[r2SCAN] MoSr3O6 (P21/c): formation enthalpy = -2.86 eV/atom
[r2SCAN+U] WPoO6 (R-3): elastic shear modulus = 82 GPa, modulus of elasticity = 176 GPa